## AuCu2Sn3 [No. 148]
HSEsol results
near-Fermi-level density of states (DOS, window half-width ≈ 0.4 eV): 0.278 states/eV per atom

## Ag2CoAlF7 [Imma], neutral Ag vacancy (4-fold site), 44-atom cell
r2SCAN50 results
computed energy gap between occupied and unoccupied states: 4.289 eV
net spin magnetisation per cell: 13 Bohr magnetons
largest local spin magnetic moment μ_spin: 3.562 Bohr magnetons

## ordered InP0.5As0.25Sb0.25 [No. 156], neutral Sb antisite on the In site (next to 1 As and 3 Sb), 32-atom simulation cell, with respect to the elemental phases
r2SCAN+rVV10 results
defect formation enthalpy ΔHf: 1.54 eV

## Ag3Ga2 [R-3]
r2SCAN results
remark: doubtful
near-Fermi-level density of states (DOS, window half-width ≈ 0.4 eV): 0.244 states/eV per atom

## CaLaGaSi [No. 38], neutral He in an interstitial position, 28-atom simulation cell, with respect to the elemental phases
HSE06 results
remark: doubtful: it includes the strain energy of another functional's geometry
defect formation enthalpy ΔHf: 1.04 eV

## SrAuZn2Sn [No. 107]
HSEsol results
near-Fermi-level density of states (DOS, window half-width ≈ 0.4 eV): 0.307 states/eV per atom

## (100) ScZr2Ni2 surface [No. 127], 3.6 Å thick film
PBEsol results
near-Fermi-level density of states (DOS, window half-width ≈ 0.2 eV): 1.406 states/eV per atom

## Ag2CdSnSe4 [I-42m], Cl substituting for Se, 1 in 20
r2SCAN results
a: 6.030 Å
c-axis lattice parameter: 12.41 Å
average bond length at the dopant site (4 nearest neighbors): 2.797 Å
per-atom volume change ΔV/V0: 0.576 %

## zeta-vanadium(V) oxide, neutral O vacancy defect (site 7 of 8), in the oxygen-rich limit, using a cell of 42 atoms
r2SCAN results
defect formation enthalpy ΔHf: 1.82 eV

## Ba2CaAl2P4 [P-1], Lu substituting for Ca, 1 in 4
N12 results
substitutional energy: -0.62 eV

## TaW3S3Se5 [P1], Re substituting for W (next to 1 S and 5 Se), 1 in 6
r2SCAN+D3(BJ) results
near-Fermi-level density of states (DOS, window half-width ≈ 0.4 eV): 0.276 states/eV per atom

## (010) K5AuCl4 surface [No. 12], 4.4 Å thick film
r2SCAN results
surface energy σ: 0.25 J/m^2

## ordered Rb0.5Li0.5Br [No. 71]
r2SCAN+D4 results
computed maximum gap around the Fermi energy: 4.935 eV
computed energy gap between occupied and unoccupied states: 4.935 eV

## Ag2ZnSiO4 [No. 7], Ru atom occupying an Ag lattice site (site 2 of 2), Ru doping level: 25%
r2SCAN results
remark: doubtful
largest local spin magnetic moment μ_spin: 1.982 Bohr magnetons

## (100) TlSe-type In0.5Ga0.5Te surface, 12.4 Å thick film
LDA results
conduction band minimum below the vacuum level: 5.00 eV

## (001) Fe4Pd4Ni surface [No. 139], 3.6 Å thick film
EAM (force field) results
surface energy σ: 1.75 J/m^2